We ran HSE on ordered CuTe₀.₁₂₅Se₀.₃₇₅S₀.₅ (P1) (remark: doubtful: it includes the strain energy of another functional's geometry) and found that its energy of mixing from Cu2TeS and Cu2SeS in the Cmc21 structure is 1.975 meV/atom.